Calculated properties

r2SCAN+rVV10 run on methylated amorphous SiO2 (a model of SiOCH), with 2.8 Si-CH3 and 1.4 OH per nm², bis(cyclopentadienyl)nickel adsorbed, 1.45 nm² cell (remark: one patch of a glass that a learned potential made; the slab may have a lower form) finished: closest Ni···H contact, Ni of the molecule to H of the surface = 2.75 Å, q_Bader of the adsorbed molecule = 0.03 e